When the reaction As-Se + NH3 → As-NH2 + H-Se of one molecule with one As-Se bond in non-crystalline As2Se3 (reactant geometry with the molecule by one typical bond, r(As–Se) = 2.5 Å, θ(As–Se–As) = 88°, CN(attacked As) = 3 Se, CN(leaving Se) = 2 As) is calculated with r2SCAN+rVV10 (remark: a learned potential made the glass), the distance of the departing selenium atom from the attacked arsenic atom is 2.40 Å, the As···N separation of the attacked centre and the guest molecule's N is 2.05 Å, the distance between the N of the molecule and the transferred H is 1.03 Å and the distance of the transferred hydrogen atom from the leaving selenium atom is 3.30 Å.